Crystal & System & Theory & Remark & Result \\
\hline
Al(EtCp)Cl2 adsorbed on Al/Co-terminated CoAl(110) & - & rev-vdW-DF2 & - & ΔZPE of adsorption -0.05 eV; adsorbate net charge from Bader charge analysis -0.80 e; work function shift on adsorption at 1 adsorbate per 1.6 nm² -0.15 eV; wavenumber of the stiffest harmonic adsorbate mode 3051 1/cm \\
bare α-Al2O3(0001) & etch step *AlCl + HCl(g) → *AlCl-Cl + H (on 1 O) (HCl splitting its H-Cl bond; once the site has reacted with 1 HCl), 1.37 nm² cell & HSE06-D3(BJ)//r2SCAN+rVV10 & not checked against measurements & adsorption energy of the unreacted molecule (negative = exothermic) -0.92 eV; reaction energy with the separated reactants as the zero of energy -0.41 eV \\
acac* + O* → CH$_{3}$C(O)CHC(CH$_{2}$)O* + OH* on the Rh(211) surface & acac: acetylacetonate & harmonic transition-state theory on rev-vdW-DF2 & this method missed its lab check on barriers; a lower path, on which other bonds change too, may exist; the barrier may be too low, as DFT didn't follow the whole path & log10 of the site-normalized forward rate constant in s⁻¹ at unit coverages, 200 °C 3.1; log10 of the site-normalized forward rate constant in s⁻¹ at unit coverages, 300 °C 4.5; log10 of the site-normalized forward rate constant in s⁻¹ at unit coverages, 400 °C 5.5; log10 k$_{b}$ (s⁻¹ per site, unit coverages) at 300 °C 2.4 \\
gas-phase dissociative ionization e⁻ + ReO3(OMe) → ReO2(OMe) + O⁺ + 2 e⁻ & - & B2GP-PLYP-D3(BJ)//ωB97X-D3(BJ) & not checked against measurements & thermochemical threshold at 0 K 19.72 eV \\